Calculated properties

RhCl(CO)₂* on C₂H₅-precovered Rh(111), 5.0 C₂H₅ nm⁻², in-plane cell area 1.01 nm²
functional: r2SCAN+rVV10//rev-vdW-DF2
remark: the same calculation in rev-vdW-DF2 missed its lab check on clean surfaces; the layer rearranges into a higher form than its reference, and a lower one may exist; the slab's lower magnetic state isn't used
ΔE_ads (negative for stable adsorption): -2.84 eV
change in adsorption energy relative to the clean surface (positive = weaker binding): 1.30 eV

Ag segregant at the N-terminated Mo(110)/TiN(111) coincidence interface, 1 solute per 0.98 nm², 14:13 surface unit cell match, twist angle 0.8°, TiN strain 0.2% and -2.7%
functional: RPBE
remark: not checked against measurements; an idealized interface, with no sites tried inside the TiN
segregation energy at the most stable site, relative to a substitutional site in bulk Mo (negative = favorable segregation): -0.50 eV

m-hafnia, Zr-for-Hf substitution next to a Ta-for-Hf substitution (Zr_{Hf}–Ta_{Hf}), charge -1, spin 1, about C1 symmetry, nucleus: Hf with 7 O at 2.06 to 2.25 Å, 3.39 Å from the atom with the most spin
functional: HSE06
atomic spin population (Voronoi partitioning): 0.013 electrons
net s-electron spin within the atom's projector augmented-wave sphere: 0.001 electrons
d-projected spin magnetization within the atom's PAW sphere: 0.011 electrons

clean stepped Si(001)-2×1 with rebonded SB steps, reaction C2H2(g) → C2H2* (addition to dangling bonds; one C atom bonds to each site) at two neighbouring rebonded atoms at a step's foot (bare Si and bare Si), A = 4.73 nm² per surface cell
functional: RPBE//r2SCAN+rVV10
remark: r2SCAN+rVV10 missed its lab check on barriers; a barrierless path may exist; a higher saddle may lie on the way; a lower path may exist; the saddle may be that of another motion; the steps were kept buckled, though a level form with spins is lower in some methods
ΔE‡ measured from the infinitely separated reactants: -0.30 eV